Calculations on tetragonal SnCSi6 [P-42m, tetragonal] with PET-OMAD-S (machine-learned potential) yield an elastic stiffness constant C44 of 50.90 GPa, a Poisson's ratio (Voigt–Reuss–Hill average) of 0.303, an empirically estimated Vickers hardness of 6.511 GPa, a longitudinal sound speed in the polycrystalline material of 6.741 km/s, a transverse elastic wave velocity in the polycrystal of 3.586 km/s and a Debye temperature (elastic) of 450.8 K.
Calculations on monoclinic Sc3Al3PNO6 [Cm, monoclinic] with r2SCAN+D3(BJ)-ATM yield a highest phonon frequency at q = 0 for the cell used in the calculation of 725.1 cm^-1.
Calculations on tetragonal SrNiSiN [P4/nmm, tetragonal] (lattice fixed to that of SrNiGeN) with r2SCAN+rVV10 (remark: doubtful) yield an electronic DOS in a window of about ±0.2 eV centered on the Fermi energy of 0.276 states/eV per atom.
Calculations on Na2LiBi [P63/mmc] with PBEsol (remark: without LO-TO splitting) yield a top zone-centre optical mode of 297 cm^-1.
With MACE-MPA-0+D3(BJ) (machine-learned potential), we obtain for Ga4S4TeSe [Imm2] a G_H of 19.05 GPa, an E_VRH of 47.04 GPa, a Poisson's ratio (Voigt–Reuss–Hill average) of 0.234, a longitudinal sound speed in the polycrystalline material of 3.667 km/s, a transverse elastic wave velocity in the polycrystal of 2.160 km/s and a Debye temperature (elastic) of 243.9 K.
Calculations on tetragonal Cs2KZrOH5 [I4mm, tetragonal] (+1% strain applied along the [100] axis) with MACE-MPA-0 (machine-learned potential) yield an E(ε) − E(0) of 0.184 meV/atom and a uniaxial normal stress (compression negative) of 0.279 GPa.
With PET-OMAD-S (machine-learned potential), we obtain for tetragonal In3Ga2P5 [I-4m2, tetragonal] a mean atomic volume of 23.2 Å³ per atom.
With PBEsol+SOC, we obtain for rhombohedral BaPdZn2 [R3m, rhombohedral] a calculated VBM–CBM gap of 0.00 eV.
Calculations on RbNaMg2Sb2 [P4mm] (on the lattice of RbNaMg2As2) with HSE06 yield a calculated VBM–CBM gap of 1.39 eV.
With HSE06, we obtain for rhombohedral LaIn4AgS8 [R3m, rhombohedral] a formation enthalpy of -0.89 eV/atom.
Calculations on cubic W3Te [Pm-3n, cubic] with r2SCAN yield a formation enthalpy of 0.87 eV/atom.
With N12, we obtain for VSTe [P3m1] a total magnetic moment per atom of 0.33 μB per atom.
With r2SCAN+SOC, we obtain for α′-Ag3In [Pm-3m] (+3.38% shear strain between [001] and [110]) an electronic DOS in a window of about ±0.2 eV centered on the Fermi energy of 0.289 states/eV per atom, an average electron speed at the Fermi level of 12.54 10⁵ m/s and a shear stress τ of 0.850 GPa.
Calculations on tetragonal AgMg2GaO4 [I-42m, tetragonal] with r2SCAN yield a calculated density of 4.771 g/cm^3, an average nearest-neighbor distance of 1.944 Å, a lattice parameter a of 4.832 Å, a lattice parameter c of 8.651 Å and a mean Mg-site bond distance (CN = 4) of 1.992 Å.
With r2SCAN, we obtain for monoclinic Ga3AlN3Sb [Cm, monoclinic] (biaxially strained by +2.4% in the (001) plane, cell otherwise fixed) a softest optical mode frequency at q = 0 (negative if unstable) of 109.6 cm^-1.
With r2SCAN+rVV10, we obtain for VSnTaS6 [P3m1] a total magnetic moment per atom of 0.12 μB per atom.